First-principles data

PBEsol on r2SCAN geometries run on Si(100)-(2×1), with one Br on each dimer atom, one impact of a neutral 5 eV H atom, incident along the normal, on a line that passes 0.93 Å from Br 2.1 Å above the top and 0.70 Å from Si at the top, slab at 0 K, at the moment of the greatest force on the projectile (remark: not checked against measurements; one trajectory, not a mean) finished: system potential energy measured from that of the unperturbed target and the free projectile = 4.02 eV
HSE06 hybrid DFT run on monoclinic ZrO2 [P21/c], Cd on Zr's site, charge -1, spin 1/2, about C1 symmetry, nucleus: Zr with 7 O at 1.99 to 2.32 Å, 4.71 Å from the atom with the most spin (remark: this charge is never the stable one; the isotropic part is numerically unsure by about 3 MHz; the isotropic part lacks core polarization) finished: zirconium-91 principal hyperfine coupling (smallest in magnitude) = -6.88 MHz, zirconium-91 principal hyperfine coupling (intermediate in magnitude) = -7.02 MHz, largest-magnitude principal value of the ⁹¹Zr hyperfine tensor = -10.2 MHz